Calculations on Zr2RuPd (space group Fm-3m) with PBE yield a net magnetic moment μ of 0.00 Bohr magnetons per atom.

With r²SCAN, we obtain for K3Eu2TaO6 (space group C2/m) a net magnetic moment μ of 1.17 Bohr magnetons per atom.

Calculations on TlBSe3 (space group Cc) with r²SCAN yield a net magnetic moment μ of 0.00 Bohr magnetons per atom.

With PBE, we obtain for Ni3Ge (space group I4/mmm) a net magnetic moment μ of 0.00 Bohr magnetons per atom.

Calculations on Li4Cu2Se3 (space group Imm2) with r2SCANh yield a net magnetic moment μ of 0.00 Bohr magnetons per atom.

Calculations on EuIr2B2 (space group Fddd) with r²SCAN yield a net magnetic moment μ of 1.37 Bohr magnetons per atom.

With r²SCAN, we obtain for KCu2IBr2 (space group P-4m2) a net magnetic moment μ of 0.00 Bohr magnetons per atom.

Calculations on NaFe2O2N (space group Cmc21) with r²SCAN yield a net magnetic moment μ of 0.00 Bohr magnetons per atom.

Calculations on Cs2CoI4 (space group Pnma) with r²SCAN yield a net magnetic moment μ of 0.00 Bohr magnetons per atom.

With PBE, we obtain for PbCl4 (lead tetrachloride) (space group P-6m2) a net magnetic moment μ of 0.00 Bohr magnetons per atom.

Calculations on La5Mn2Si2H10 (space group I4/mmm) with r²SCAN yield a net magnetic moment μ of 0.00 Bohr magnetons per atom.

Calculations on CaPbFe2O6 (space group R32) with r2SCAN+rVV10 yield a net magnetic moment μ of 0.00 Bohr magnetons per atom.